HSE06 hybrid DFT run on Cr₂BaO₅ (Pmmn), +3% uniaxial strain along [001] (remark: doubtful: the result may have an error that comes from the set-up or the analysis) finished: largest on-site spin moment = 1.639 μ_B
mTASK run on In₃WMo₂O₁₂ (C2/m) finished: largest on-site spin moment = 0.986 μ_B
TASK run on FeTl₂BiO₆ (R3) (remark: not the ground state) finished: largest on-site spin moment = 4.230 μ_B
r2SCAN meta-GGA run on RuBaO₄ (I4₁/amd), on the lattice of CaRuO4 finished: largest on-site spin moment = 1.053 μ_B, median of the energy distribution of optical transitions = 6.106 eV
mBEEF run on NbFeBiSrO₆ (R3), -2.25% biaxial strain in the (0001) plane finished: largest on-site spin moment = 3.637 μ_B, strain energy per atom = 11.33 meV/atom, average in-plane normal stress (+ tensile, − compressive) = -5.636 GPa
DFT-LDA run on PtU (Cmcm), +3.6% biaxial strain in the (001) plane (remark: doubtful: a label or description may not fit the structure that was computed) finished: largest on-site spin moment = 0.303 μ_B
HSE06 hybrid DFT run on PdCo₂SiO₄ (Fmm2), +3% biaxial strain in the (001) plane, other dimensions held finished: largest on-site spin moment = 2.658 μ_B
HSE06 hybrid DFT run on VCuLiF₆ (P312) (remark: doubtful) finished: largest on-site spin moment = 1.713 μ_B
r2SCAN meta-GGA run on CrSO₄ (C2/c) finished: largest on-site spin moment = 3.742 μ_B, median of the energy distribution of optical transitions = 11.33 eV
rVV10 run on NiSn₂F₆ (P3̄), spins alternating (10-11) planes finished: largest on-site spin moment = 1.674 μ_B, energy with respect to the ferromagnetically initialized state = 0.02 meV per Ni atom
HISS run on Zn3MnO4 (Pmmm) finished: largest on-site spin moment = 4.425 μ_B
r2SCAN+D3(BJ) run on VNbI₆ (P3̄1m), +0.75% uniaxial strain along [11-20] finished: largest on-site spin moment = 2.467 μ_B, strain energy per atom = 0.094 meV/atom, uniaxial stress (tension positive) = 0.154 GPa
DFT (PBEsol) run on PdPt₂Co (P4/mmm), spins parallel finished: largest on-site spin moment = 1.958 μ_B, electronic DOS in a window of about ±0.4 eV centered on the Fermi energy = 1.187 states/eV per atom, spin polarization near the Fermi level = -22.43 %
HSE06 hybrid DFT run on NiC₂N₂SeS (Cm), spins 120° spiral finished: largest on-site spin moment = 1.536 μ_B
HSE06 hybrid DFT run on Ta3VO8 (I-42m) finished: largest on-site spin moment = 1.915 μ_B
SCAN+rVV10 run on FeCs₃Se₄ (I4/mmm) (remark: not the ground state) finished: largest on-site spin moment = 3.202 μ_B
TM run on ReU₃O₁₂ (Im3̄m), +2.25% biaxial strain in the (110) plane finished: largest on-site spin moment = 0.310 μ_B
MS1 run on FeCuC5N6O (I4mm), +0.8% biaxial strain in the (110) plane finished: largest on-site spin moment = 0.746 μ_B
DFT (PBEsol) run on SnNiTl₂Te₄ (I4̄2m) (remark: doubtful: it relaxed to a cell whose proportions differ from the given one's by over 8%) finished: largest on-site spin moment = 0.457 μ_B
HSE06 hybrid DFT run on CuS₂O₇ (P1̄) finished: largest on-site spin moment = 0.815 μ_B
HSE06 hybrid DFT run on MoMnAs₂ (Pmn2₁), spins up-down-up-down finished: largest on-site spin moment = 3.654 μ_B
HISS run on PuSe₂ (P4/nmm) finished: largest on-site spin moment = 4.796 μ_B
BLYP run on UWB4 (Cmmm), +2% biaxial strain in the (001) plane (remark: doubtful) finished: largest on-site spin moment = 0.845 μ_B
TM run on MnMg₂Se₃ (Imm2), spins parallel finished: largest on-site spin moment = 4.305 μ_B
HSE06 hybrid DFT run on WGdO₄ (Cmmm) finished: largest on-site spin moment = 6.843 μ_B
TPSS run on SnNiCl₆ (R3̄) finished: largest on-site spin moment = 1.508 μ_B
RS-DDH run on Cs3CrO8 (I-42m) finished: largest on-site spin moment = 1.459 μ_B
TASK run on EuI₃O₉ (P2₁/c) finished: largest on-site spin moment = 5.903 μ_B
r2SCAN meta-GGA run on Al₂NiIr₂FeHf₂ (P4̄m2) (remark: doubtful) finished: largest on-site spin moment = 0.752 μ_B
PBEsol+D3 run on O (P4₂/mnm) finished: largest on-site spin moment = 0.624 μ_B
revTPSS run on VMo₂Se₂Te₄ (P3m1), +2% biaxial strain in the (0001) plane finished: largest on-site spin moment = 1.224 μ_B
SOGGA run on NiPtCo₂ (Amm2), -3% biaxial strain in the (100) plane finished: largest on-site spin moment = 1.740 μ_B